Computed values

Cd$_{3}$Mg$_{4}$O$_{7}$ in C2/m by r²SCAN => mean interatomic distance between cadmium and its 6 nearest neighbouring atoms 2.301 Å